First-principles data

rock-salt CSi; PET-MAD-S 1.6 (machine-learned potential); relative energy E_rel (reference: R3m structure) 796.9 meV atom⁻¹